DFT results

[PBEsol on r2SCAN+rVV10 geometries] unsupported 6-cation-layer (001) slab cleaved from ferroelectric o-Hf0.5Zr0.5O2 (Pca21), polar along c, Hf and Zr alternating plane by plane, 1×2 supercell, 2 OH⁻ added to the positive end and 2 H⁺ added to the negative end of the polarization, 1 Be replacing Hf and 1 missing O per 53 Å² cell, dopants placed in the outermost cation layer at the negative end (remark: the same calculation in r2SCAN+rVV10 missed its lab check; includes a lasting rearrangement of the host; the doped film is only metastable with the dopants in the middle; includes a rearrangement of a face with the dopants in the middle): E_seg(Be) vs. slab center, negative means segregation is favored = -1.781 eV per Be